Simulation summary

hexagonal RaNiO3 [P63/mmc], temperature: 300 | hybrid DFT (HSE06) | lattice thermal conductivity in its best direction at 300 K by the Boltzmann equation in HSE06: 47.30 W/(m K) | mean lattice thermal conductivity with one isotope of each element at 300 K by the Boltzmann equation in HSE06: 18.58 W/(m K) | share of the heat-carrying phonons' scattering that is by four-phonon collisions at 300 K by the Boltzmann equation in HSE06: 15.8 % | free path beyond which half of the heat is carried at 300 K by the Boltzmann equation in HSE06: 23.4 nm | lattice thermal conductivity along a at 300 K by the Boltzmann equation in HSE06: 1.83 W/(m K) | lattice thermal conductivity along b at 300 K by the Boltzmann equation in HSE06: 1.83 W/(m K)
Cs4CdBi2 [R-3m], temperature: 300 | hybrid DFT (HSE06) | lattice thermal conductivity in its best direction at 300 K by the Boltzmann equation in HSE06: 0.42 W/(m K) | mean lattice thermal conductivity with one isotope of each element at 300 K by the Boltzmann equation in HSE06: 0.38 W/(m K) | share of the heat-carrying phonons' scattering that is by four-phonon collisions at 300 K by the Boltzmann equation in HSE06: 15.7 % | free path beyond which half of the heat is carried at 300 K by the Boltzmann equation in HSE06: 9.9 nm | lattice thermal conductivity along a at 300 K by the Boltzmann equation in HSE06: 0.42 W/(m K) | lattice thermal conductivity along b at 300 K by the Boltzmann equation in HSE06: 0.42 W/(m K)
monoclinic ZnAu2SnS4 [C2/m], temperature: 300 | hybrid DFT (HSE06) | lattice thermal conductivity in its best direction at 300 K by the Boltzmann equation in HSE06: 5.14 W/(m K) | mean lattice thermal conductivity with one isotope of each element at 300 K by the Boltzmann equation in HSE06: 3.04 W/(m K) | share of the heat-carrying phonons' scattering that is by four-phonon collisions at 300 K by the Boltzmann equation in HSE06: 21.3 % | free path beyond which half of the heat is carried at 300 K by the Boltzmann equation in HSE06: 56.1 nm | lattice thermal conductivity along a at 300 K by the Boltzmann equation in HSE06: 5.09 W/(m K) | lattice thermal conductivity along b at 300 K by the Boltzmann equation in HSE06: 2.16 W/(m K)
CsRbHfO3 [P21/m], temperature: 300 | hybrid DFT (HSE06) | lattice thermal conductivity in its best direction at 300 K by the Boltzmann equation in HSE06: 2.15 W/(m K) | mean lattice thermal conductivity with one isotope of each element at 300 K by the Boltzmann equation in HSE06: 1.21 W/(m K) | share of the heat-carrying phonons' scattering that is by four-phonon collisions at 300 K by the Boltzmann equation in HSE06: 21.0 % | free path beyond which half of the heat is carried at 300 K by the Boltzmann equation in HSE06: 2.7 nm | lattice thermal conductivity along a at 300 K by the Boltzmann equation in HSE06: 0.70 W/(m K) | lattice thermal conductivity along b at 300 K by the Boltzmann equation in HSE06: 2.15 W/(m K)
monoclinic NiGeO3 [P21/c], temperature: 300 | hybrid DFT (HSE06) (remark: without scattering by spins) | lattice thermal conductivity in its best direction at 300 K by the Boltzmann equation in HSE06: 8.72 W/(m K) | mean lattice thermal conductivity with one isotope of each element at 300 K by the Boltzmann equation in HSE06: 7.00 W/(m K) | lattice thermal conductivity along a at 300 K by the Boltzmann equation in HSE06: 5.87 W/(m K) | lattice thermal conductivity along b at 300 K by the Boltzmann equation in HSE06: 6.22 W/(m K) | lattice thermal conductivity along c at 300 K by the Boltzmann equation in HSE06: 8.24 W/(m K)
NbBO4 [I41/amd], temperature: 300 | hybrid DFT (HSE06) | lattice thermal conductivity in its best direction at 300 K by the Boltzmann equation in HSE06: 49.43 W/(m K) | mean lattice thermal conductivity with one isotope of each element at 300 K by the Boltzmann equation in HSE06: 40.71 W/(m K) | share of the heat-carrying phonons' scattering that is by four-phonon collisions at 300 K by the Boltzmann equation in HSE06: 2.5 % | free path beyond which half of the heat is carried at 300 K by the Boltzmann equation in HSE06: 110.3 nm | lattice thermal conductivity along a at 300 K by the Boltzmann equation in HSE06: 36.06 W/(m K) | lattice thermal conductivity along b at 300 K by the Boltzmann equation in HSE06: 36.06 W/(m K)
monoclinic lanthanum orthotantalate (LaTaO4) [P21/c], temperature: 300 | hybrid DFT (HSE06) | lattice thermal conductivity in its best direction at 300 K by the Boltzmann equation in HSE06: 1.52 W/(m K) | mean lattice thermal conductivity with one isotope of each element at 300 K by the Boltzmann equation in HSE06: 1.34 W/(m K) | share of the heat-carrying phonons' scattering that is by four-phonon collisions at 300 K by the Boltzmann equation in HSE06: 13.6 % | free path beyond which half of the heat is carried at 300 K by the Boltzmann equation in HSE06: 5.6 nm | lattice thermal conductivity along a at 300 K by the Boltzmann equation in HSE06: 1.17 W/(m K) | lattice thermal conductivity along b at 300 K by the Boltzmann equation in HSE06: 1.52 W/(m K)
rhombohedral Li6TaTe4I3 [R3], temperature: 300 | hybrid DFT (HSE06) | lattice thermal conductivity in its best direction at 300 K by the Boltzmann equation in HSE06: 1.22 W/(m K) | mean lattice thermal conductivity with one isotope of each element at 300 K by the Boltzmann equation in HSE06: 1.22 W/(m K) | share of the heat-carrying phonons' scattering that is by four-phonon collisions in HSE06 at 300 K: 27 % | free path beyond which half of the heat is carried at 300 K by the Boltzmann equation in HSE06: 52.8 nm | lattice thermal conductivity along a at 300 K by the Boltzmann equation in HSE06: 1.22 W/(m K) | lattice thermal conductivity along b at 300 K by the Boltzmann equation in HSE06: 1.22 W/(m K)
Cd2OSe [I-42d] | hybrid DFT (HSE06) | lattice thermal conductivity in its best direction at 300 K by the Boltzmann equation in HSE06: 4.32 W/(m K)
MgSnP2 [I-42d] | hybrid DFT (HSE06) | lattice thermal conductivity in its best direction at 300 K by the Boltzmann equation in HSE06: 22.43 W/(m K)
orthorhombic BaCu2O4 [Cmmm], temperature: 300 | hybrid DFT (HSE06) | lattice thermal conductivity in its best direction at 300 K by the Boltzmann equation in HSE06: 31.46 W/(m K) | mean lattice thermal conductivity with one isotope of each element at 300 K by the Boltzmann equation in HSE06: 13.64 W/(m K) | share of the heat-carrying phonons' scattering that is by four-phonon collisions at 300 K by the Boltzmann equation in HSE06: 9.6 % | free path beyond which half of the heat is carried at 300 K by the Boltzmann equation in HSE06: 14.8 nm | lattice thermal conductivity along a at 300 K by the Boltzmann equation in HSE06: 31.46 W/(m K) | lattice thermal conductivity along b at 300 K by the Boltzmann equation in HSE06: 3.76 W/(m K)
Be2GeSiN4 [Pc], temperature: 300 | hybrid DFT (HSE06) | lattice thermal conductivity in its best direction at 300 K by the Boltzmann equation in HSE06: 83.09 W/(m K) | mean lattice thermal conductivity with one isotope of each element at 300 K by the Boltzmann equation in HSE06: 90.20 W/(m K) | share of the heat-carrying phonons' scattering that is by four-phonon collisions at 300 K by the Boltzmann equation in HSE06: 1.1 % | free path beyond which half of the heat is carried at 300 K by the Boltzmann equation in HSE06: 325.6 nm | lattice thermal conductivity along a at 300 K by the Boltzmann equation in HSE06: 81.57 W/(m K) | lattice thermal conductivity along b at 300 K by the Boltzmann equation in HSE06: 78.65 W/(m K)